Within GGA-PBEsol, rutile niobium dioxide is found to have a ΔHf of -2.6 eV/atom. Measurements on NbO2 (P42/mnm) find a formation enthalpy of -797 kJ/mol (rutile type).
Within DFT-LDA, Pt2Ge (No. 194) (remark: doubtful: it includes the strain energy of another functional's geometry) is found to have a ΔHf of -0.2 eV/atom.
Within GGA-PBE, Hf5CN4 (R-3m) is found to have a ΔHf of -1.7 eV/atom.
Within GGA-PBE, Zn5S2Se2Te (R3m) is found to have a ΔHf of -0.7 eV/atom.
Within GGA-PBE, NbMoV2Se8 (No. 47) is found to have a ΔHf of -0.5 eV/atom.
LiAg2PS4 (No. 121) was studied in GGA-PBEsol, where its ΔHf equals -0.4 eV/atom.
Within GGA-PBE, LiPO2 (P4mm) (remark: doubtful: it includes the strain energy of another functional's geometry) is found to have a ΔHf of -1.3 eV/atom.
TiSiN2O (Cm) was studied in GGA-PBE, where its ΔHf equals -1.6 eV/atom.
Within DFT-LDA, TiPt4Te6Se4 (No. 156) (remark: doubtful: it includes the strain energy of another functional's geometry) is found to have a ΔHf of -0.4 eV/atom.
Within BLYP, Bi2FeAlO6 (No. 146) (remark: doubtful: it includes the strain energy of another functional's geometry) is found to have a ΔHf of -1.6 eV/atom.
HfZrSnTe6 (No. 156) was studied in PBE+D3(BJ), where its ΔHf equals -0.6 eV/atom.
CdAs (No. 61) was studied in LAK (remark: doubtful: it includes the strain energy of another functional's geometry), where its ΔHf equals -0.2 eV/atom.
CdNb2Se6 (P42/mnm) was studied in rSCAN (remark: doubtful: it includes the strain energy of another functional's geometry), where its ΔHf equals -0.6 eV/atom.
VWN2 (No. 164) was studied in GGA-PBEsol, where its ΔHf equals -0.9 eV/atom.
Within MACE-MPA-0 (machine-learned potential), cubic niobium nitride is found to have a ΔHf of -0.9 eV/atom. In experiments on NbN (ε, hexagonal, P63/mmc), the formation enthalpy is -234 kJ/mol.
Within WC, W3CrO12 (No. 75) (remark: doubtful: it includes the strain energy of another functional's geometry) is found to have a ΔHf of -2.0 eV/atom.